{"compound": "Cu", "space_group": "Fm-3m", "system": "cleavage through a sheet of Hf on Cu sites in the (111) plane, Hf coverage 4.52 atoms nm⁻² or 1 per 4 primitive 1×1 cells, no net cell charge, cleavage through a 2.06 Å interlayer gap", "method": "DFT-r2SCAN", "remark": "not checked against measurements", "relaxed work of separation (both faces together) [J/m²]": 2.77}
{"compound": "Al", "space_group": "Fm-3m", "system": "cleavage through a sheet of Se on Al sites in the (111) plane, Se coverage 3.63 atoms nm⁻² or 1 per 4 primitive 1×1 cells, no net cell charge, cleavage through a 2.30 Å interlayer gap", "method": "PBEsol on rescaled r2SCAN geometries", "remark": "not checked against measurements", "relaxed work of separation (both faces together) [J/m²]": 1.112}
{"compound": "Be", "space_group": "P6_3/mmc", "system": "cleavage on the (01-12) plane, split where the atomic layer spacing is 0.44 Å", "method": "PBEsol on rescaled r2SCAN geometries", "remark": "not checked against measurements", "relaxed work of separation (both faces together, in the 1×1 cell) [J/m²]": 4.88, "rigid work of separation (both faces together, unrelaxed) [J/m²]": 5.08, "peak traction (in rigid separation, estimated at r2SCAN's peak opening) [GPa]": 39.1}